Simulation summary

compound	case	method	remark	log10(k∞/s⁻¹) at 200 °C	log10(k∞/s⁻¹) at 300 °C	log10(k∞/s⁻¹) at 400 °C
the gas-phase reaction GeMe3(iPr) → GeHMe3 + propene	-	transition-state theory on r²SCAN-D4//PBE0-D3(BJ)	not checked against measurements	-28.1	-20.9	-15.8
gas-phase reaction Si(nBu)(OMe)3 → SiH(OMe)3 + C4H8	C4H8: 1-butene	transition-state theory on ωB97M(2)//PBE0-D3(BJ)	not checked against measurements	-24.0	-17.5	-13.0
gas-phase reaction BMe2(tBu) → BHMe2 + Me2C=CH2	-	transition-state theory on ωB97M-V//PBE0-D3(BJ)	not checked against measurements	-3.5	-0.8	1.1
gas-phase reaction Si(OiPr)4 → SiH(OiPr)3 + Me2CO	-	transition-state theory on ωB97M-V//PBE0-D3(BJ)	not checked against measurements	-19.5	-13.7	-9.6